First-principles data

compound	space group	theory	remark	result
ScRh3Si7	R-3c	r2SCAN	-	formation enthalpy -0.7 eV/atom
Sc-V-Sn compound ScV6Sn4	R-3m, No. 166	r2SCAN	With all its spins parallel, the crystal lies 40 meV per spin above this order in r2SCAN, which is far more than in the model. So its spins don't follow the model, and none of these values can be relied on	mean V spin magnetic moment including the spin polarization it induces 0.89 Bohr magnetons
Ca-La-In compound CaLa6In5	Immm, No. 71	r2SCAN	-	ε″ (interband, 3 eV) 11; ε″ (interband, 5 eV) 6.9
GaCs2H3P4O14	P21/c, No. 14	r2SCAN	-	Cs 5p PDOS per atom integrated over occupied states 6.0; occupied Cs 5p band center relative to the valence band maximum -5.53 eV; Ga 4s PDOS per atom integrated over occupied states 0.5; occupied Ga 4s band center relative to the valence band maximum -7.21 eV; Ga 4p PDOS per atom integrated over occupied states 0.8; occupied Ga 4p band center relative to the valence band maximum -5.09 eV
lithium radium arsenide (Li4RaAs2)	R-3m, No. 166	r2SCAN	-	theoretical spin-orbit-corrected direct band-gap energy 1.28 eV
rubidium technetium selenide (Rb2Tc3Se6)	C2/c, No. 15	r2SCAN	-	r2SCAN band gap without spin-orbit coupling 1.08 eV
Fe4Ti3Ge2Si2	Immm, No. 71	r2SCAN	-	V_zz at the Fe nucleus -3.81 ×10²¹ V/m²; EFG asymmetry parameter η at the Fe site 0.18; V_zz at the Ge nucleus 8.91 ×10²¹ V/m²; EFG asymmetry parameter η at the Ge site 0.93; absolute value of the nuclear quadrupole coupling constant of germanium 42.2 MHz; Ge NQR frequency ν_NQR (highest line) 6.51 MHz
Ba5Sb2O2	P4/mmm, No. 123	r²SCAN+rVV10	-	11 component of the elastic stiffness tensor in Voigt notation 61.2 GPa; 12 component of the elastic stiffness tensor in Voigt notation 48.5 GPa; 13 component of the elastic stiffness tensor in Voigt notation 22.6 GPa; 33 component of the elastic stiffness tensor in Voigt notation 71.8 GPa; 44 component of the elastic stiffness tensor in Voigt notation 17.1 GPa; 66 component of the elastic stiffness tensor in Voigt notation 31.8 GPa